Simulation summary

Task: estimate the r2SCAN result for the point defect Cd_Mg in Mg-Pt-Ga compound MgPt2Ga [I4/mmm, No. 139] (1 in 8).
Answer: substitution energy 1.5 eV

Task: estimate the PBEsol result for Zn substituting for Mg (next to 4 Pt and 4 Rh) in Mg3RhPt2 [P-3m1] (1 in 24).
Answer: substitution energy 0.3 eV